When the (100) surface of beta-Ga2O3 [C2/m] (17.9 Å film) is calculated with HSE06@PBE, the ionization energy is 8.4 eV.
When an ordered In0.5Ga0.5P(1 0 0) slab [Pmn2_1, no. 31] (4.0-Å-thick slab) is calculated with PBEsol+D3(BJ), the ionization energy is 5.5 eV.